| compound | system | theory | remark | result |
|---|---|---|---|---|
| β-Si3N4(0001) with 6.0 NH2 and 6.0 NH per nm² | Al atom (in AlClH2N; bonded to N and Cl, and to 3 N of the surface) of the adsorbed product of the step N-AlMeCl* + NH3 → N-AlCl(NH2)* + CH4 (earlier: AlMe2Cl monomer binds at N-H and loses Me as CH4), coverage 0.67 per nm² | HSE06 ΔSCF on r2SCAN+rVV10 geometries | its lab check passed, but had no case like this; its calibration, in a metal, may not carry over; the product may have lower forms | Al 2p3/2 BE (vs. E_vac of the adsorbate-free surface, one-point calibration to experiment) 77.54 eV |
| clean RuAl(110) slab | surface Al atom (bonded to 6 Ru and 4 Al, and to Al of the adsorbate; 0.1 Å below the adsorbate-free surface's top heavy atom) beside intact adsorbed AlMe2Cl, coverage = 1.00/nm2 | PBEsol ΔSCF on r2SCAN+rVV10 geometries | its lab check passed, but had no case like this; its calibration, in a metal, may not carry over; at best metastable, as a reacted form is lower | Al 2p3/2 core-electron binding energy (CEBE) from EF on a scale anchored to one measured line 71.83 eV |
| clean amorphous Al2O3 surface | surface Al atom (bonded to 3 O, and to O of the adsorbate; 0.2 Å below the adsorbate-free surface's top heavy atom) beside adsorbed atomic O, coverage = 0.90/nm2 | PBEsol ΔSCF on r2SCAN+rVV10 geometries | one small patch, and a learned potential made the glass; its calibration, in a metal, may not carry over | Al 2p3/2 BE (vs. E_vac of the adsorbate-free surface, one-point calibration to experiment) 79.66 eV |
| clean NiAl(110) slab | surface Al atom (bonded to 6 Ni and 4 Al, and to O of the adsorbate; 0.1 Å above the adsorbate-free surface's top heavy atom) beside intact adsorbed NO, coverage = 1.08/nm2 | PBEsol ΔSCF on r2SCAN+rVV10 geometries | its lab check passed, but had no case like this; its calibration, in a metal, may not carry over | Al 2p3/2 core-electron binding energy (CEBE) from EF on a scale anchored to one measured line 73.05 eV |
| bare AlN(10-10) | surface Al atom (bonded to 3 N, and to N of the adsorbate; level with the adsorbate-free surface's top heavy atom; one of 2 alike) beside reacted SiMe2(NMe2)2 (split into C4H12NSi (on Al and N) and C2H6N (on Al)), coverage 1.08 per nm² | r2SCAN ΔSCF on r2SCAN+rVV10 geometries | its lab check passed, but had no case like this; its calibration, in a metal, may not carry over; other products may be lower | Al 2p3/2 BE (vs. E_vac of the adsorbate-free surface, one-point calibration to experiment) 77.64 eV |
| Si(100)(2×1) with 0.5 ML NH2 and 0.5 ML H paired on each dimer, with NH2 confined to one side of the row | Al atom (bonded to 2 C and Cl, and to N of the surface) of intact adsorbed AlMe2Cl, coverage = 0.85/nm2 | HSE06 ΔSCF on r2SCAN+rVV10 geometries | its lab check passed, but had no case like this; its calibration, in a metal, may not carry over | Al 2p3/2 BE (vs. E_vac of the adsorbate-free surface, one-point calibration to experiment) 77.29 eV |
| amorphous SiO2 with a surface Si-CH3 density of 4.1 nm⁻² | Al atom (bonded to 3 Cl, and to O of the surface) of intact adsorbed AlCl3, coverage = 0.69/nm2 | PBEsol ΔSCF on r2SCAN+rVV10 geometries | its lab check passed, but had no case like this; one small patch, and a learned potential made the glass; its calibration, in a metal, may not carry over | Al 2p3/2 BE (vs. E_vac of the adsorbate-free surface, one-point calibration to experiment) 79.84 eV |
| pristine Al(111) | surface Al atom (bonded to 7 Al, and to O of the adsorbate; 0.3 Å above the adsorbate-free surface's top heavy atom) beside intact adsorbed acetylacetone (enol), coverage = 0.91/nm2 | RPBE ΔSCF on r2SCAN+rVV10 geometries | its lab check passed, but had no case like this | Al 2p3/2 core-electron binding energy (CEBE) from EF on a scale anchored to one measured line 73.14 eV; XPS chemical shift of Al 2p3/2 from the substrate component 0.49 eV |